Calculated properties

crystal & symmetry & functional & result \\
\hline
orthorhombic Ga4InSb5 & Imm2 & DFT-HSE06 & computed Eg^dir 0.65 eV; computed fundamental gap including spin–orbit effects 0.43 eV \\
Zn3Al2SeS5 & P1 & DFT-HSE06 & computed Eg^dir 3.65 eV; computed fundamental gap including spin–orbit effects 3.60 eV; density 3.40 g/cm^3; formation energy with respect to competing phases 43 meV atom⁻¹ \\
monoclinic P2Te3 & P2_1/c & HSE06+D3 & computed Eg^dir 1.27 eV; density 5.60 g/cm^3; formation energy with respect to competing phases 135 meV atom⁻¹ \\
monoclinic Sn2ThO6 & C2/m & DFT-HSE06 & computed Eg^dir 4.60 eV \\